Calculated properties

Q: What does DFT-PBEsol give for Be substituting for Mg in MgGeP2 [I-42d] (1 in 10)?
A: The calculated widest band gap in the vicinity of the Fermi level is 1.314 eV and the calculated E_LUMO − E_HOMO is 1.314 eV.
Experimentally, undoped MgGeP2 (sphalerite, F-43m) has a band gap of 2.0 eV.

Q: What does SOGGA give for cubic AgGa7 [Fm-3m] (remark: doubtful)?
A: The N(E) within ~0.4 eV of E_F is 0.396 states/eV per atom.